First-principles data

Sc3Ir2Cu (space group P4/mmm), (110) face, 4.4 Å slab / DFT-PBEsol (remark: doubtful) / density of states within about 0.2 eV of the Fermi level: 0.665 states/eV per atom
ordered Ag3Ga0.5Al0.5 (space group P4/mmm), Cd_Ag (next to 8 Ag and 4 Ga), substituted fraction x = 1/24 / vdW-DF-cx (remark: doubtful: it includes the strain energy of another functional's geometry) / substitution energy: 0.0 eV